r²SCAN gives the (11-21) surface of YCdPb in P-62m a surface energy of 0.53 J/m².

HSE gives CrAsS3 in P-1 a computed least direct gap of 1.48 eV.

r²SCAN predicts that Ba3Au4Sn4 in Immm has a density of 8.65 g/cm³, an energy above competing phases of 35 meV/atom, a cohesive energy of 3.68 eV/atom and a states at Fermi level of 0.57 per eV per atom.

HSE06+D3 predicts that Na2PtS2 in Cmc21 has a highest vibration at Γ, without the longitudinal shift, in HSE06 of 380 cm⁻¹, a scattering efficiency of the strongest Raman line above 50 cm⁻¹ in HSE06 of 241.9 10⁻⁹ per cm and steradian, a share of the strongest Raman line in the spectrum's area, in HSE06 of 21 % and a scattering efficiency of all the Raman lines above 50 cm⁻¹, longitudinal ones aside, in HSE06 of 1142.4 10⁻⁹ per cm and steradian.

r²SCAN predicts that CrFe11Si4 in R-3m has a computed band gap of 0.00 eV.

r2SCANh gives MgMo2O4 in Fd-3m a largest atomic moment of 1.58 μB and a magnetisation of 0.00 T.

GGA-PBEsol predicts that BeZnSi2As4 in I-4 (temperature: 300) has a lattice thermal conductivity along c at 300 K by the Boltzmann equation in PBEsol of 31.70 W/(m K).

at 0 K, r2SCAN predicts that chalcopyrite magnesium silicon diphosphide has a largest clamped Pockels coefficient r of 2.72 pm/V, a clamped n³r over the permittivity along the field in the best direction of 5.78 pm/V and a largest clamped n³r of 58.3 pm/V.